Computed values

Formula & Space group & Case & Functional & Remark & Result \\
\hline
Au$_{2}$SnZn$_{4}$ & P4$_{2}$/mnm, no. 136 & 197Au Mössbauer resonance & r2SCAN meta-GGA & - & nuclear quadrupole splitting of Au -2.31 mm/s; V$_{zz}$(Au) -21.7 ×10²¹ V/m²; gold electric field gradient (EFG) asymmetry parameter 0.17 \\
Rb3LaNp2Te6 & C2/m & - & r2SCAN+rVV10 & - & mean net atomic charge of Rb from Bader analysis 0.78 e; mean net atomic charge of La from Bader analysis 1.76 e; mean net atomic charge of Np from Bader analysis 1.69 e; mean net atomic charge of Te from Bader analysis -1.25 e \\
Li$_{2}$O$_{4}$U & Pnma, no. 62 & - & r2SCAN + spin-orbit coupling & - & Seebeck coefficient S$_{a}$ of the undoped material at 900 K 1206 uV/K; intrinsic Seebeck coefficient along the b axis at 900 K 1024 uV/K; intrinsic Seebeck coefficient along the c axis at 900 K 856 uV/K \\
Ta2OsB2 & P4/mnc & - & r2SCAN meta-GGA & - & unsigned quadrupole coupling constant (QCC) of Os 144 MHz; frequency of the uppermost Os NQR line 71.9 MHz; boron electric field gradient (EFG) asymmetry parameter 0.25 \\
CuIr$_{2}$Ta & I4/mmm, no. 139 & 193Ir Mössbauer resonance & r2SCAN meta-GGA & - & nuclear quadrupole splitting of Ir 2.50 mm/s; V$_{zz}$(Ir) 16.2 ×10²¹ V/m²; iridium electric field gradient (EFG) asymmetry parameter 0.00 \\
Co$_{3}$Ir$_{2}$Rh & P2$_{1}$/m, no. 11 & - & r2SCAN + spin-orbit coupling & - & magnetic anisotropy constant K 5.13 MJ/m³; magnetic anisotropy energy (MAE) 0.82 meV per magnetic atom; magnetocrystalline anisotropy field μ₀H_A 11 T; magnetic hardness parameter κ 2.07; upper limit of the energy product 299 kJ/m³ \\
γ-BaO$_{6}$P$_{2}$ & - & T/K = 300 & r2SCAN meta-GGA & - & κ$_{lat}$ 1.4 W/mK; lattice thermal conductivity κ$_{pure}$ of isotopically pure material 1.4 W/mK; lattice thermal conductivity at a grain size of 100 nm 1.2 W/mK; lattice thermal diffusivity 0.71 mm²/s; anharmonic linewidth/frequency (heat-capacity-weighted, %) 2.3 \\
LaO & I$\bar{4}$3m, no. 217 & - & r2SCAN+rVV10 & - & d$_{NN}$(La–O) 2.34 Å \\
Fr2AgAuCl6 & I4/mmm & - & r2SCAN+rVV10 & - & V$_{zz}$(Au) -3.96 ×10²¹ V/m²; gold electric field gradient (EFG) asymmetry parameter 0.00 \\
Ir$_{2}$NiRh & C2/m, no. 12 & - & r2SCAN meta-GGA & - & V$_{zz}$(Ir) 5.53 ×10²¹ V/m²; iridium electric field gradient (EFG) asymmetry parameter 0.00; unsigned quadrupole coupling constant (QCC) of Ir 109 MHz; frequency of the uppermost Ir NQR line 54.5 MHz \\
Fr2BiF6 & P-3m1 & - & r2SCAN meta-GGA & - & effective mass of conduction electrons within the a–b plane 6.6 m0; effective mass of electrons along the crystallographic c axis 9.4 m0 \\
O$_{6}$Pd$_{2}$Ru & P4$_{2}$/mnm, no. 136 & - & r2SCAN meta-GGA & - & Curie-Weiss temperature θ$_{CW}$ 11 K \\
Cu$_{2}$MgS$_{2}$Se$_{2}$Si & Fmm2, no. 42 & - & r2SCAN meta-GGA & - & root-mean-square displacement of copper atoms along a at 298 K 0.131 Å; √⟨u_b²⟩ of Cu at 298 K 0.123 Å; Cu c-axis RMS displacement at 298 K 0.129 Å; root-mean-square displacement of magnesium atoms along a at 298 K 0.108 Å; √⟨u_b²⟩ of Mg at 298 K 0.113 Å; Mg c-axis RMS displacement at 298 K 0.132 Å \\
Li2Sc2Au2InAl & P-4m2 & 197Au Mössbauer spectrum & r2SCAN meta-GGA & - & nuclear quadrupole splitting of Au -0.87 mm/s; V$_{zz}$(Au) -7.20 ×10²¹ V/m²; gold electric field gradient (EFG) asymmetry parameter 0.96 \\
Pb$_{3}$Pd$_{2}$RhY$_{2}$Yb & Amm2, no. 38 & - & r2SCAN meta-GGA & - & DOS at E$_{F}$ with SOC 1.01 per eV per atom \\
La8FePd2 & C2/m & - & r2SCAN meta-GGA & - & mean net atomic charge of La from Bader analysis 0.59 e; mean net atomic charge of Fe from Bader analysis -1.52 e; mean net atomic charge of Pd from Bader analysis -1.62 e \\
C$_{10}$H$_{18}$AuClCuN$_{4}$O$_{4}$ & C222$_{1}$, no. 20 & - & r2SCAN+rVV10 & - & V$_{zz}$(Au) -95.2 ×10²¹ V/m²; gold electric field gradient (EFG) asymmetry parameter 0.03 \\
HfO$_{8}$Ti$_{3}$ & P$\bar{1}$, no. 2 & substitutional samarium on the hafnium site, growth conditions giving the lowest defect formation energy & r2SCAN with HSE06 band edges & - & ΔH$_{f}$ (E$_{F}$ = E$_{VBM}$ + E$_{g}$/2) 1.78 eV \\
BCo$_{2}$RhSc & P4/mmm, no. 123 & - & r2SCAN + spin-orbit coupling & - & m$_{orb}$(Co) for M ∥ c 0.026 μ_B; m$_{orb}$(B) for M ∥ c -0.003 μ_B; local orbital moment on B for spin quantisation along the a axis 0.000 μ_B \\
MgSSe (Se fraction 0.375)/CdSSe (Se fraction 0.0625) heterojunction (substrate: InP(110)) & - & - & HSE06 + spin-orbit coupling & the hole barrier from the first layer into the second missed its lab check & valence band offset E$_{v}$(MgS$_{0.625}$Se$_{0.375}$) − E$_{v}$(CdS$_{0.9375}$Se$_{0.0625}$) -0.409 eV \\
LaO$_{4}$V & P2$_{1}$/c, no. 14 & oxygen interstitial, growth conditions giving the lowest defect formation energy & r2SCAN with HSE06 band edges & - & charge-state +2 formation energy (E$_{F}$ at the VB maximum) 0.48 eV \\
AuRhZn & P6$_{3}$/mmc, no. 194 & 197Au Mössbauer resonance & r2SCAN meta-GGA & - & nuclear quadrupole splitting of Au -0.38 mm/s; V$_{zz}$(Au) -3.61 ×10²¹ V/m²; gold electric field gradient (EFG) asymmetry parameter 0.00 \\
AuCa$_{3}$Ga$_{3}$Sn$_{2}$ & P$\bar{6}$2m, no. 189 & - & r2SCAN meta-GGA & - & unsigned quadrupole coupling constant (QCC) of Au 64.4 MHz; frequency of the uppermost Au NQR line 32.2 MHz \\
C14H10O8 & C2/c & - & r2SCAN+rVV10 shifted to the HSE06 gap & - & photon energy at which the direct absorption coefficient reaches 10 μm⁻¹ 3.28 eV \\
AuAsTe2 & P4/mmm & 197Au Mössbauer spectrum & r2SCAN+rVV10 & - & nuclear quadrupole splitting of Au 0.12 mm/s \\
EuFr$_{2}$I$_{6}$Na & Fm$\bar{3}$m, no. 225 & - & r2SCAN+U & - & Curie-Weiss temperature θ$_{CW}$ -1.5 K \\
AuP & Imma & - & r2SCAN meta-GGA & - & V$_{zz}$(Au) -59.6 ×10²¹ V/m²; gold electric field gradient (EFG) asymmetry parameter 0.09; unsigned quadrupole coupling constant (QCC) of Au 788 MHz; frequency of the uppermost Au NQR line 395 MHz \\
AgMnSe$_{2}$ & P3m1, no. 156 & - & r2SCAN + spin-orbit coupling & - & magnetic anisotropy constant K -0.15 MJ/m³; magnetic anisotropy energy (MAE) -0.080 meV per magnetic atom \\
BiTeI on Mo0.75W0.25S2 & - & - & r2SCAN+rVV10 with HSE06 band edges & - & conduction band offset E$_{c}$(BiTeI) − E$_{c}$(Mo$_{0.75}$W$_{0.25}$S$_{2}$) -1.242 eV \\
SnIrS & P21/c & 193Ir Mössbauer spectrum & r2SCAN meta-GGA & - & nuclear quadrupole splitting of Ir 2.79 mm/s; V$_{zz}$(Ir) 17.7 ×10²¹ V/m²; iridium electric field gradient (EFG) asymmetry parameter 0.35 \\
Au3SnP7 & P21/m & electrons & HSE06 + spin-orbit coupling & - & peak relaxation-time-normalized power factor at room temperature with S at least 100 μV K⁻¹ in absolute value 5.6 ×10¹⁰ W/(m K² s); peak relaxation-time-normalized power factor at 900 K with S at least 100 μV K⁻¹ in absolute value 32 ×10¹⁰ W/(m K² s) \\
Cl$_{2}$Sn$_{3}$Te$_{2}$ & C2/m, no. 12 & - & r2SCAN+rVV10 shifted to the HSE06 gap & - & absorption coefficient at 589 nm from direct transitions 28 per μm \\